Calculated properties

formula & space group & system & functional & remark & result \\
\hline
MgMoF$_6$ & P-31c & - & HISS & - & calculated HOMO-LUMO gap 3.428 eV; maximum local spin moment 1.312 μB \\
YCu$_4$P$_2$ & P4$_2$/mnm & - & GGA-PBEsol & without LO-TO splitting & highest phonon wavenumber at q = 0 (without LO–TO splitting) 347 cm-1 \\
LiSeAsS & Pm & neutral Se on the S site, 48 atoms/cell & HSEsol & - & calculated largest eigenvalue gap in the neighborhood of the Fermi level 0.516 eV; calculated HOMO-LUMO gap 0.516 eV \\
RbTlI2 & R3m & (11-20) surface, 12.3 Å film & GGA-PBEsol & - & specific surface energy 0.15 J/m2 \\
Pb3CdSeTe3 & Cm & - & HSE & - & average electron effective mass 0.20 m_0 \\
BaInP & Pnma & (100) slab, slab thickness = 15.2 Å & SG4 & doubtful: it includes the strain energy of another functional's geometry & specific surface energy 0.80 J/m2 \\
Sc$_2$Fe$_3$Ir & P6$_3$/mmc & Mn dopant on a Fe site, sublattice concentration 1/18 & r2SCAN+rVV10 & doubtful: the run may have ended in a false, metastable or unconverged electronic or spin state & near-Fermi-level density of states (DOS, window half-width ≈ 0.4 eV) 0.861 states/eV per atom; spin polarisation of the electronic states near the Fermi level -0.94 %; total spin moment per cell 2.155 μB; maximum local spin moment 3.403 μB \\
W$_4$Mo$_3$ & C2/m & (110) slab, slab thickness = 8.6 Å & GGA-PBEsol & - & near-Fermi-level density of states (DOS, window half-width ≈ 0.2 eV) 0.886 states/eV per atom \\
dihafnium silicide (Hf$_2$Si) & I4/mcm & Ni dopant on a Hf site, 6.25% Ni doping & PBEsol+DMFT & - & largest long-lived d-shell local moment in the paramagnetic state 0.108 μB; largest instantaneous d-electron local moment 1.061 μB \\
Mo$_2$Ru$_2$CN & Pm & neutral Ru on the Mo site (next to 2 C and 1 N), 36 atoms/cell & HSE & - & near-Fermi-level density of states (DOS, window half-width ≈ 0.4 eV) 0.419 states/eV per atom \\
β-magnesium molybdate & - & Pb dopant on a Mo site (site 1 of 2), sublattice concentration 1/4 & HLE17 & - & total spin moment per cell 2 μB; maximum local spin moment 0.796 μB; 50th-percentile optical transition energy 6.641 eV \\
MgIn$_4$Ga$_4$ & I4/mmm & - & GGA-PBEsol & - & calculated VBM–CBM gap 0.00 eV \\
InAlS$_2$ & C2/m & (110) slab, slab thickness = 15.2 Å & GGA-PBEsol & - & average nearest-neighbor distance 2.345 Å; slab thickness between the outermost nuclei 14.13 Å; smallest interatomic separation 2.143 Å \\
ThOsSi$_3$ & I4mm & (100) slab, slab thickness = 10.5 Å & MS-PBEl & doubtful: it includes the strain energy of another functional's geometry & specific surface energy 1.59 J/m2 \\
LaAu10Ag2 & P-1 & - & HISS & - & near-Fermi-level density of states (DOS, window half-width ≈ 0.4 eV) 0.243 states/eV per atom \\
Ta$_4$GaGeC$_2$ & P-6m2 & (11-20) slab, slab thickness = 4.7 Å & SevenNet-l3i5 (machine-learned potential) & - & specific surface energy 2.19 J/m2 \\